| Crystal | Space group | Functional | Remark | Harmonic mean of the directional hole effective masses [m0] |
|---|---|---|---|---|
| Ba$_4$SSe$_3$ | #166 | rev-vdW-DF2 | - | 0.503 |
| Al$_3$BN$_2$P$_2$ | #115 | r²SCAN+rVV10 | doubtful | 0.433 |
| Rb$_2$NaZrOF$_5$ | #107 | optPBE-vdW | doubtful | 4.025 |
| InAl$_4$Sb$_2$P$_3$ | #8 | DFT-PBEsol | doubtful | 0.360 |
| Mg$_4$ZnS$_2$Se$_3$ | #44 | DFT-r2SCAN | - | 0.609 |
| YGaP$_2$ | #115 | GLLB-SC | - | 0.751 |
| Sr$_2$LaTaO$_6$ | #148 | DFT-HSE06 | doubtful | 2.744 |
| YZnAsO | #166 | DFT-r2SCAN | - | 0.311 |
| BaYAgS2Se | Cmcm | DFT-r2SCAN | - | 0.592 |
| Ag$_2$SiSe$_2$Te | #36 | DFT-r2SCAN | doubtful | 0.597 |
| SrSnSeO$_6$ | #149 | r²SCAN+D3(BJ) | doubtful | 4.617 |
| Ga$_3$ScO$_6$ | #148 | mTASK | - | 1.744 |